## Mg2ScAu (F-43m)
DFT (PBEsol) results
elastic Debye temperature: 299.3 K

## B<sub>6</sub>Si (R-3m, no. 166)
DFT (PBEsol) results
density of states within about 0.4 eV of the Fermi level: 0.145 states/eV per atom
highest zone-centre vibration of the computed cell: 987.8 cm⁻¹

## Zr3TeSe5 (P31m), on the lattice of Ti3TeSe5
HSE06+D3(BJ) results
density of states within about 0.2 eV of the Fermi level: 0.169 states/eV per atom

## Ag<sub>2</sub>CaTe<sub>2</sub> (P-3m1, no. 164)
DFT (PBEsol) results
mean electron mass: 0.11 m_e

## BrCl<sub>2</sub>K (R-3m, no. 166), sheared by +4.5% between the [1-100] and [0001] axes
PBEsol0 results
computed smallest direct gap: 4.841 eV
energy relative to the unstrained cell: 0.100 meV/atom
shear stress: 0.019 GPa

## IrPt2Al2 (P-3m1)
r2SCAN+rVV10 results
energy of formation: -0.8 eV/atom

## AgRu4MoNb2 (P4/mmm)
HSE06 hybrid DFT results
computed band gap: 0.0 eV

## B<sub>2</sub>CCaPt<sub>2</sub> (I4/mmm, no. 139)
r2SCAN+rVV10 results
energy of formation: -0.6 eV/atom

## Mg2Rh4ZnSi (P4/mmm)
MACE-MPA-0 (machine-learned potential) results
shear modulus (Hill average): 77.10 GPa
Young's modulus (Hill average): 198.7 GPa
elastic constant C11: 267.5 GPa
elastic constant C12: 101.1 GPa
elastic constant C13: 111.1 GPa
elastic constant C33: 231.8 GPa

## IrPtW<sub>2</sub> (P4/mmm, no. 123)
r2SCAN meta-GGA results
elastic constant C13: 217.2 GPa
elastic constant C33: 583.6 GPa
elastic constant C44: 221.3 GPa
Poisson's ratio (Hill average): 0.263
longitudinal speed of sound in a polycrystal: 5.373 km/s
transverse speed of sound in a polycrystal: 3.045 km/s

## Cu<sub>2</sub>Y<sub>2</sub>Zn (Immm, no. 71)
r2SCAN meta-GGA results
density: 6.290 g/cm³
mean distance to the nearest neighbour: 2.674 Å
lattice constant a: 4.259 Å
lattice constant b: 5.529 Å
lattice constant c: 8.303 Å
mean distance from the Cu site to its 10 nearest neighbours: 2.851 Å

## V<sub>3</sub>W<sub>5</sub> (Im-3m, no. 229), (110)-plane biaxial strain: +1.5%
r2SCAN meta-GGA results
volume: 15 Å³/atom